Computed values

| Compound | System | Theory | Remark | Initial-state O 1s binding-energy shift (relative to its element's mean in the defect-free film) [eV] | Initial-state O 1s binding-energy shift (relative to the same atom without the defect) [eV] |
|---|---|---|---|---|---|
| low-density amorphous InGaZnO4 (5.53 g/cm³) | O atom (bonded to 1 In, 1 Ga and 2 Zn; 3.74 Å from the defect) at interstitial H (charge -1; as a hydroxyl; nearest metals Ga at 2.4 Å, Zn at 2.5 Å, Ga at 2.7 Å, In at 2.9 Å and Zn at 3.0 Å) | DFT-r2SCAN | not checked against measurements; a learned potential made the glass; metals trap two of the electrons, and in HSE06 such forms are almost never as stable as charge +1; includes a lasting rearrangement of the glass; without the cell's charged background, about 0.2 eV higher per unit of positive charge; with the core hole its sign may differ | -0.23 | -0.09 |